Relaxed structures from a DFT study of the aqueous cleavage of the Si-O bond of Si(OSiH3)(OH)2-OH (a cluster model of SiO2) by acid hydrolysis with H3O⁺; 3 further explicit waters

They can include metastable forms and fragments. Learned potentials proposed many of the starting structures.

The reactants' complex (15 H, 8 O and 2 Si atoms, charge +1, singlet), relaxed in B3LYP-D4 in a continuum of water:
25
pbc="F F F"
O -1.378 -0.764 -0.678
Si 0.252 -0.939 -0.768
O 0.793 0.359 -1.621
O 0.649 -2.301 -1.542
Si 1.169 -3.866 -1.495
O 0.841 -1.018 0.736
O -0.185 2.888 -1.12
O -0.828 2.527 1.319
O -2.646 0.746 1.233
O 1.242 1.21 2.263
H -1.901 -0.76 -1.495
H 1.721 0.387 -1.903
H 2.255 -4.004 -0.496
H 1.669 -4.217 -2.843
H 0.037 -4.75 -1.129
H 0.983 -0.211 1.288
H -0.598 2.707 0.325
H -0.947 3.066 -1.694
H 0.157 2.005 -1.397
H -1.586 1.822 1.328
H -0.02 2.08 1.722
H -2.258 0.112 0.583
H -2.739 0.25 2.061
H 1.213 1.036 3.219
H 2.103 1.633 2.104

The products' complex (15 H, 8 O and 2 Si atoms, charge +1, singlet), relaxed in B3LYP-D4 in a continuum of water:
25
pbc="F F F"
O 1.067 -1.029 -0.261
Si 0.402 -0.441 1.09
O -1.222 -0.677 1.009
O 1.043 -1.22 2.351
Si 1.938 -2.463 2.964
O -1.292 1.467 -2.237
O -2.671 -0.463 -1.312
O 0.6 1.181 1.278
O -0.864 2.969 -0.223
O 1.042 0.326 -2.633
H 1.049 -0.532 -1.115
H -1.781 -0.385 1.746
H 2.584 -1.989 4.208
H 1.045 -3.607 3.261
H 2.968 -2.872 1.979
H -0.389 1.074 -2.451
H -1.878 0.679 -1.907
H -2.187 -0.655 -0.474
H -2.603 -1.271 -1.845
H -0.362 2.388 0.397
H 1.475 1.532 1.504
H -1.154 2.099 -1.428
H -1.675 3.215 0.248
H 1.793 0.933 -2.741
H 1.07 -0.259 -3.408

The reactants' complex (15 H, 8 O and 2 Si atoms, charge +1, singlet), relaxed in B3LYP-D4 in a continuum of water:
25
pbc="F F F"
O 0.388 -1.1 0.929
Si -0.042 0.124 -0.03
O 1.325 1.077 -0.27
O -1.079 1.14 0.674
Si -1.793 1.796 2.01
O -0.518 -0.317 -1.507
O 1.701 3.255 0.857
O -1.721 -2.696 -1.921
O 3.279 0.436 -1.675
O -0.769 -3.45 0.577
H -0.054 -1.997 0.844
H 2.146 0.789 -0.869
H -3.261 1.672 1.862
H -1.34 1.076 3.224
H -1.41 3.223 2.095
H -0.97 -1.185 -1.675
H 1.79 3.143 1.819
H 0.945 3.855 0.74
H 1.475 2.009 0.217
H -1.383 -3.195 -2.683
H -2.681 -2.645 -2.056
H 3.04 0.373 -2.615
H 3.624 -0.442 -1.439
H -1.497 -3.627 1.193
H -1.197 -3.313 -0.299

An intermediate (15 H, 8 O and 2 Si atoms, charge +1, singlet), relaxed in B3LYP-D4 in a continuum of water:
25
pbc="F F F"
O -1.218 -1.431 -0.998
Si -1.04 -0.029 -0.15
O -2.15 1.186 -0.2
O 0.239 0.116 0.855
Si 1.844 0.376 1.077
O -0.239 0.696 -1.604
O -0.625 -2.356 2.933
O 0.499 3.18 -1.528
O -1.981 -0.78 1.38
O 1.644 -0.589 -2.833
H -1.582 -2.194 -0.526
H -2.751 1.262 0.555
H 2.182 -0.015 2.464
H 2.633 -0.439 0.12
H 2.156 1.812 0.871
H 0.026 1.674 -1.576
H 0.482 0.17 -2.089
H -0.154 -3.04 2.429
H 0.075 -1.863 3.392
H -0.247 3.803 -1.532
H 0.969 3.359 -0.697
H -2.865 -1.164 1.256
H -1.45 -1.404 1.982
H 1.314 -1.316 -3.387
H 2.239 -1.013 -2.193
